DFT results

Task: estimate the DFT (r2SCAN) result for sodium tetrathiotantalate (space group I-42m).
Answer: mean atomic volume 28.1 Å³ per atom

Task: estimate the DFT (r2SCAN) result for Cd2Hg2ZnSe3S2 (space group Cm).
Answer: mean atomic volume 26.4 Å³ per atom